Simulation summary

Task: estimate the rev-vdW-DF2 result for RhCl(PF3)2(ads) → Rh(PF3)2(ads) + Cl(ads) on Rh(211) at a B precoverage of 11.2 nm⁻² (1.78 nm² cell) (remark: this method missed its lab check on clean surfaces' barriers; the surface itself rearranges; only an estimate, as no saddle converged; the clean surface's value is doubtful).
Answer: transition-state destabilization relative to the clean surface, both energies referenced to the gas (positive = less stable) 0.30 eV

Q: What does optB88-vdW//rev-vdW-DF2 give for the splitting of SiH3CH3* into CH3* and SiH3* on the silicon-terminated (110) face of Mo3Si already carrying 5.9 adsorbed iodine atoms per square nanometer (1.35 nm² cell) (remark: the same calculation in rev-vdW-DF2 missed its lab check on clean surfaces' barriers; the layer rearranges into a higher form than its reference, and a lower one may exist; it binds differently on the clean surface)?
A: The transition-state destabilization relative to the clean surface, both energies referenced to the gas (positive = less stable) is 1.85 eV.